Computed values

crystal & space group & system & theory & remark & result & experimental value \\
\hline
Mg₂CdY₃Cu₃ & Amm2, orthorhombic & - & HSE06 hybrid DFT & - & density of states within about 0.2 eV of the Fermi energy 0.638 states/eV per atom & - \\
1T-NbSe₂ & - & under uniaxial strain of +2.4% in the [11̄00] direction, other dimensions fixed & r²SCAN+D3(BJ) & - & density of states within about 0.2 eV of the Fermi energy 0.636 states/eV per atom; average vF 4.322 10⁵ m/s; ΔE vs. the undeformed cell 5.200 meV atom⁻¹; stress along the uniaxial loading direction (positive for tension) 3.058 GPa & - \\
YHfFe₂CGe₂ & Cm, monoclinic & at 7.5 GPa & LAK & - & density of states within about 0.2 eV of the Fermi energy 0.427 states/eV per atom & - \\
Nb3Cu4 & I4/mmm & - & SCAN & - & density of states within about 0.2 eV of the Fermi energy 0.632 states/eV per atom & - \\
ZrVS₂Se₂ & P6̄m2, hexagonal & in the MoVS₂Se₂ lattice & r2SCAN meta-GGA & - & density of states within about 0.2 eV of the Fermi energy 0.404 states/eV per atom; spin polarisation of the electronic states near the Fermi level -25.81 %; largest single-site spin moment (m_max) 0.969 μB & - \\
Na₂CuSbS₄ & Amm2, orthorhombic & biaxially strained by +3% in the (001) plane & vdW-DF2 & doubtful & density of states within about 0.2 eV of the Fermi energy 0.741 states/eV per atom & - \\
Ta₂WS₄Te₂ & P3m1, trigonal & - & HSE06+D3(BJ) & - & density of states within about 0.2 eV of the Fermi energy 0.514 states/eV per atom & - \\
Ba₄PtOI₂ & P2/m, monoclinic & - & HSE06 hybrid DFT & - & density of states within about 0.2 eV of the Fermi energy 0.260 states/eV per atom & - \\
CaYAu₂Sn₂ & P3̄m1, trigonal & in the CaYCu₂Sn₂ lattice & r²SCAN+D3(BJ) & - & density of states within about 0.2 eV of the Fermi energy 0.458 states/eV per atom & - \\
Ti₂CrAg & P4/mmm, tetragonal & in the Zr₂CrAg lattice & r2SCAN meta-GGA & - & density of states within about 0.2 eV of the Fermi energy 0.974 states/eV per atom; elastic stiffness constant C11 119.1 GPa; elastic stiffness constant C12 24.32 GPa; elastic stiffness constant C13 22.77 GPa; elastic stiffness constant C33 31.88 GPa; elastic stiffness constant C44 -3.27 GPa & - \\
Y3Ni2Ag3 & P-62m & -1% biaxial strain in the (0001) plane & DFT-LDA & doubtful: the average over energy may be far from the value at the Fermi level itself, and can even change the other way & density of states within about 0.2 eV of the Fermi energy 0.707 states/eV per atom & - \\
SmSF & R3̄m, rhombohedral & - & DFT (PBEsol) & - & density of states within about 0.2 eV of the Fermi energy 2.439 states/eV per atom; spin polarisation of the electronic states near the Fermi level 100 %; largest single-site spin moment (m_max) 5.131 μB & - \\
ZrVCu2Si4 & P4mm & - & HSE06 hybrid DFT & - & density of states within about 0.2 eV of the Fermi energy 0.145 states/eV per atom & - \\
In₂HgTe₂ & P2₁/m, monoclinic & - & DFT-LDA & - & density of states within about 0.2 eV of the Fermi energy 0.381 states/eV per atom & - \\
B4NAsSb2 & P3m1 & - & HSE06 hybrid DFT & - & density of states within about 0.2 eV of the Fermi energy 0.081 states/eV per atom & - \\
Ti₂Te & P6₃/mmc, hexagonal & - & LDA (VWN) & - & density of states within about 0.2 eV of the Fermi energy 0.735 states/eV per atom & - \\
HfInTe₂ & R3̄m, rhombohedral & in the HfInSe₂ lattice & r2SCAN meta-GGA & - & density of states within about 0.2 eV of the Fermi energy 0.433 states/eV per atom; average vF 6.988 10⁵ m/s & - \\
Hf₅Ru & P4/mmm, tetragonal & - & r2SCAN meta-GGA & - & density of states within about 0.2 eV of the Fermi energy 0.939 states/eV per atom & - \\
Ta₂CrFeRu₂ & C2/m, monoclinic & under uniaxial strain of +4.5% in the [100] direction, other dimensions fixed & r2SCAN meta-GGA & - & density of states within about 0.2 eV of the Fermi energy 1.090 states/eV per atom; spin polarisation of the electronic states near the Fermi level 3.34 %; largest single-site spin moment (m_max) 2.595 μB; ΔE vs. the undeformed cell 52.20 meV atom⁻¹; stress along the uniaxial loading direction (positive for tension) 14.67 GPa & - \\
corundum-type V₂O₃ & R3̄c, rhombohedral & - & DFT (PBEsol) & - & density of states within about 0.2 eV of the Fermi energy 0.304 states/eV per atom; spin polarisation of the electronic states near the Fermi level 23.09 %; largest single-site spin moment (m_max) 1.018 μB & ordered moment 1.2 μB (for V) \\
YNi₂B₂ & Fddd, orthorhombic & under uniaxial strain of +2% in the [001] direction, other dimensions fixed & r2SCAN meta-GGA & - & density of states within about 0.2 eV of the Fermi energy 0.552 states/eV per atom; ΔE vs. the undeformed cell 3.584 meV atom⁻¹; stress along the uniaxial loading direction (positive for tension) 4.326 GPa & - \\
Co₄Cu₅Ni & P2/m, monoclinic & - & DFT (PBEsol) & - & density of states within about 0.2 eV of the Fermi energy 1.098 states/eV per atom; spin polarisation of the electronic states near the Fermi level -64.93 %; largest single-site spin moment (m_max) 1.643 μB & - \\
Be₂PbS₃ & P3̄m1, trigonal & - & r2SCAN meta-GGA & - & density of states within about 0.2 eV of the Fermi energy 0.068 states/eV per atom & - \\
Hf6ZnBi2 & P-62m & - & DFT-LDA & - & density of states within about 0.2 eV of the Fermi energy 0.455 states/eV per atom & - \\